Crystal; Space group; System; Theory; Remark; Result
AgCo; P-6m2, hexagonal; -; DFT-PBEsol; -; V/N 13.7 A^3/atom
Al2GeSiO7; Cm; -; MACE-MPA-0 (machine-learned potential); without LO-TO splitting; top zone-centre optical mode 1081 cm⁻¹
Nb4CN3; Cmmm, orthorhombic; +2.25% shear strain between [001] and [010]; DFT-PBE; -; "DOS within ~0.2 eV of EF 0.412 states/eV per atom; strain energy 2.157 meV atom⁻¹; σ_shear 2.728 GPa"
TaWSe4; P-6m2; +1.5% uniaxial strain along [11-20]; DFT (LDA); -; computed bandgap 0.00 eV
tetragonal perovskite strontium tin oxide; -; -; DFT-PBE; -; total energy with respect to the Imma structure 5.56 meV atom⁻¹
MoGeSi; Cmmm, orthorhombic; -1.2% uniaxial strain along [001]; optB88-vdW; -; DOS within ~0.2 eV of EF 0.157 states/eV per atom
InSbSTe2; -; isolated sheet; PET-OMAD-S (machine-learned potential); -; heat of formation -0.17 eV/atom
rock-salt hafnium(IV) carbide; Fm-3m, cubic; -1% biaxial strain in the (001) plane; DFT-r2SCAN; -; DOS within ~0.2 eV of EF 0.120 states/eV per atom